First-principles data

[HSE06] H_i in a-In-Si-Zn-O (In:Si:Zn = 3:1:2), number of atoms: 145, sample index: 2, Fermi level: CBM, reference: ½H2 (remark: a learned potential made the glass; not checked against measurements; includes a lasting rearrangement of the glass): formation energy at the most stable site (charge -1, as a hydroxyl beside two trapped electrons) = 0.06 eV
[DD-PBE0] H_i in a-In-Sn-O (In:Sn = 5:1), average over samples, Fermi energy at the conduction band bottom, with respect to ½H2 (remark: a learned potential made the glass; not checked against measurements): formation energy at the most stable site (charge +1) = -1.51 eV, formation energy at the most stable site (charge -1, counting only the hydride at -1) = 0.87 eV
[DD-PBE0] H_i in a-In-Ga-Zn-O (In:Ga:Zn = 5:1:6), number of atoms: 162, sample index: 3, Fermi level: CBM, reference: ½H2 (remark: a learned potential made the glass; not checked against measurements): formation energy at the most stable site (charge -1, counting only the hydride at -1) = 0.43 eV
[HSE06 (relaxed in HSE06)] H_i in a-Sn-Zn-O (Sn:Zn = 1:2), number of atoms: 154, sample index: 2, Fermi level: CBM, reference: ½H2 (remark: a learned potential made the glass; not checked against measurements; corrected for the glass's own relaxation): formation energy at the most stable site (charge +1) = -1.20 eV
[HSE06 (relaxed in HSE06)] H_i in a-In-Zn-O (In:Zn = 1:2), number of atoms: 156, sample index: 2, Fermi level: CBM, reference: ½H2 (remark: a learned potential made the glass; not checked against measurements; includes a lasting rearrangement of the glass): formation energy at the most stable site (charge -1, as a hydroxyl beside two trapped electrons) = 0.07 eV
[r2SCAN] interstitial H in amorphous In-W oxide (In:W = 5:1), mean over samples, Fermi level at the conduction band minimum, against ½H2 (remark: a learned potential made the glass; not checked against measurements; single trapped electrons weren't searched, and may be lower in hybrids): formation energy at the most stable site (charge +1) = -1.05 eV, formation energy at the most stable site (charge -1, counting only the hydride at -1) = 0.57 eV
[HISS] vacant O site in amorphous In–Ga–Zn oxide (In:Ga:Zn = 2:3:1), number of atoms: 174, sample index: 4, Fermi level: CBM, reference: ½O2 (remark: a learned potential made the glass; not checked against measurements): formation energy at the most stable site (charge +2) = 3.10 eV
[HSE06] H_i in a-In-Ga-Zn-O (In:Ga:Zn = 4:1:1), number of atoms: 174, sample index: 5, Fermi level: CBM, reference: ½H2 (remark: a learned potential made the glass; not checked against measurements; includes a lasting rearrangement of the glass): formation energy at the most stable site (charge -1, as a hydroxyl beside two trapped electrons) = 0.37 eV
[HSE06 (relaxed in HSE06)] H_i in a-In-Al-Zn-O (In:Al:Zn = 3:1:2), average over samples, Fermi energy at the conduction band bottom, with respect to ½H2 (remark: a learned potential made the glass; not checked against measurements): formation energy at the most stable site (charge +1) = -1.10 eV, formation energy at the most stable site (charge -1, counting only the hydride at -1) = 0.71 eV
[HSE06] H_i in a-In-Ge-O (In:Ge = 5:1), number of atoms: 155, sample index: 2, Fermi level: CBM, reference: ½H2 (remark: a learned potential made the glass; not checked against measurements; corrected for the glass's own relaxation): formation energy at the most stable site (charge +1) = -1.87 eV
[r2SCAN] H_i in a-In-Mg-O (In:Mg = 5:1), number of atoms: 145, sample index: 5, Fermi level: CBM, reference: ½H2 (remark: a learned potential made the glass; not checked against measurements): formation energy at the most stable site (charge +1) = -1.36 eV, formation energy at the most stable site (charge -1, counting only the hydride at -1) = 1.24 eV
[HSE06 (relaxed in HSE06)] H_i in a-In-Si-O (In:Si = 5:1), number of atoms: 155, sample index: 3, Fermi level: CBM, reference: ½H2 (remark: a learned potential made the glass; not checked against measurements): formation energy at the most stable site (charge +1) = -1.30 eV, formation energy at the most stable site (charge -1, counting only the hydride at -1) = 0.18 eV